First-principles data

Crystal	Symmetry	System	Method	Remark	Result
pristine Ru(0001) slab	-	band of the Ru-N stretch of NH2 bonded to N and Ru (mixed with the skeletal bend at NH bonded to N and two Ru; one mode per cell) at the reacting site after the step N2H4 → NHNH2* + H* (N2H4 dissociates at a bond to H), supercell cross-section 1.0 nm²	GGA-PBEsol	such values missed their lab check in r2SCAN+rVV10; the product may have lower forms	harmonic wavenumber 426 cm-1
elemental silicon	-	Zn(Si)-Zn(Si), charge -1, spin 1/2, about C2h symmetry, nucleus: Si with 4 Si at 2.34 to 2.36 Å, 3.8 Å from the atom with the most spin, mean of 4 alike	DD-PBE0 on HSE06 geometries	probably depends on the cell's size; the isotropic part lacks core polarization	isotropic ²⁹Si hyperfine coupling a -3.28 MHz; axial ²⁹Si hyperfine coupling b (A∥ = a + 2b) -1.79 MHz
gas-phase dissociative ionization e⁻ + SiF3(NMe2) → SiF2(NMe2) + F⁺ + 2 e⁻	-	-	ωB97M-V//ωB97X-D3(BJ)	not checked against measurements	thermochemical threshold energy at 0 K 24.42 eV
ordered Hf₀.₅Zr₀.₅O₂	P2₁, monoclinic	Zn(Hf) defect, ordered alloy, elemental reference states for all atomic chemical potentials	r²SCAN with HSE06 band edges	not checked against measurements	formation energy with Fermi level in mid gap 7.26 eV; most stable charge with Fermi level in mid gap -2 e